When the reaction HI* → H* + I* on Ru(0001) precovered with 1.9 (Cp) per nm² (1.59 nm² cell) is calculated with rev-vdW-DF2 (remark: this method missed its lab check on clean surfaces' barriers; any barrier to entering the layer is left out), the apparent activation barrier, referenced to the gas-phase reactant is -0.51 eV.
We ran optB88-vdW//rev-vdW-DF2 on MoO2F2(ads) → MoOF2(ads) + O(ads) on Mo(110) at a NH precoverage of 10.7 nm⁻² (1.12 nm² cell) (remark: the same calculation in rev-vdW-DF2 missed its lab check on clean surfaces' barriers; the barrier may be too high, as the path starts above the reactants' lowest state; the saddle has no imaginary mode on a rigid slab; the layer rearranges into a higher form than its reference, and a lower one may exist; the saddle is mainly another motion than the bond's breaking) and found that its apparent activation barrier, referenced to the gas-phase reactant is -2.01 eV.